DFT results

Compound  Space group  Case  Theory  Result
Hf4PdCu  Cmmm  neutral Pd-on-Cu antisite, 36-atom cell  HSE06  density of states N(E) averaged over approximately E_F ± 0.4 eV 0.506 states/eV per atom
Al8NiZr2  P4/mmm  -  optB88-vdW  density of states N(E) averaged over approximately E_F ± 0.4 eV 0.379 states/eV per atom
hexagonal N3W2  -  -  HSE06  density of states N(E) averaged over approximately E_F ± 0.4 eV 0.266 states/eV per atom
CuFe2Ge2  Pmma  neutral vacancy on the copper sublattice, 30-atom cell  r2SCAN  density of states N(E) averaged over approximately E_F ± 0.4 eV 0.520 states/eV per atom; near-E_F spin polarization -29.66 %; M_tot per cell 27.25 μB; highest spin moment of any atom 2.488 μB